First-principles data

[ωB97X-D3(BJ)] product complex for the gas-phase ligand-exchange reaction NbBr5 + Zn(C2H5)2 → Nb(C2H5)Br4 + Zn(C2H5)Br, singlet spin state: Zn-Br bond distance (bond that forms during the reaction) = 2.44 angstrom, Mayer bond order of the Zn–Br bond formed in the reaction = 0.54